formula; space group; case; method; result
ordered Cd0.5Zn0.5Se; P-4m2; uniaxially strained by -3% along [001]; DFT (PBEsol); "elastic constant C33 72.39 GPa; elastic constant C44 28.54 GPa; energy relative to the unstrained cell 2.563 meV/atom; Poisson's ratio (Hill average) 0.349; longitudinal speed of sound in a polycrystal 3.951 km/s; transverse speed of sound in a polycrystal 1.902 km/s"
epsilon-TiH2; -; -; DFT-LDA; "elastic constant C33 157.4 GPa; elastic constant C44 17.55 GPa; Poisson's ratio (Hill average) 0.444; longitudinal speed of sound in a polycrystal 6.708 km/s; transverse speed of sound in a polycrystal 2.122 km/s; elastic Debye temperature 379.4 K"
W2MoC3; P-6m2; -; r2SCAN meta-GGA; "elastic constant C33 955.5 GPa; elastic constant C44 297.5 GPa; Drude plasma energy (mean over directions) 3.493 eV; Drude plasma energy (in the basal plane) 3.615 eV; Drude plasma energy (along c) 3.238 eV; resistivity times mean free path, ρλ (mean over directions) 22.82 10⁻¹⁶ Ω m²"
TaTiMo; P3m1; -; r2SCAN meta-GGA; "elastic constant C33 260.9 GPa; elastic constant C44 90.23 GPa; Drude plasma energy (mean over directions) 4.867 eV; Drude plasma energy (in the basal plane) 4.351 eV; Drude plasma energy (along c) 5.762 eV; resistivity times mean free path, ρλ (mean over directions) 8.648 10⁻¹⁶ Ω m²"
CaCd2As2; P-3m1; -; DFT (PBEsol); "elastic constant C33 85.95 GPa; elastic constant C44 28.30 GPa; Poisson's ratio (Hill average) 0.261; longitudinal speed of sound in a polycrystal 4.098 km/s; transverse speed of sound in a polycrystal 2.331 km/s; elastic Debye temperature 269.1 K"
Ba2NCl; R-3m; -; DFT-LDA; "elastic constant C33 91.68 GPa; elastic constant C44 27.19 GPa; Poisson's ratio (Hill average) 0.317; longitudinal speed of sound in a polycrystal 3.929 km/s; transverse speed of sound in a polycrystal 2.033 km/s; elastic Debye temperature 229.2 K"
ScAl2N3; P3m1; uniaxially strained by +2% along [0001]; DFT (PBEsol); "elastic constant C33 362.3 GPa; elastic constant C44 22.23 GPa; energy relative to the unstrained cell 4.697 meV/atom; uniaxial stress, positive in tension 6.595 GPa; Poisson's ratio (Hill average) 0.347"
BaAlGeH; P3m1; -; DFT (PBEsol); "elastic constant C33 63.12 GPa; elastic constant C44 43.48 GPa; Poisson's ratio (Hill average) 0.190; longitudinal speed of sound in a polycrystal 4.676 km/s; transverse speed of sound in a polycrystal 2.894 km/s; elastic Debye temperature 346.1 K"